Computed values

According to HSE06//r²SCAN+rVV10, the reaction 1/2 Cl2(g) → Cl(surface) on initially bare Si(100), with buckled dimers (p(2×2)), after adsorbing 3.4 Cl per nm² (1.18 nm² cell) (remark: r2SCAN+rVV10 missed its lab check on metals) has a mean ΔE_rxn from zero up to this coverage of -2.66 eV and an average reaction energy from 1.7 per nm² to this coverage of -2.65 eV.
According to RPBE//r²SCAN+rVV10, the reaction O(surface) + 2 HF(g) → 2 F(surface) + H2O(g) on initially bare a-HfO2 after replacement of 0.8 O/nm² with F (2 F per O replaced) (1.20 nm² cell) (remark: not checked against measurements; one patch of a glass that a learned potential made) has a mean ΔE_rxn from zero up to this coverage of -2.40 eV.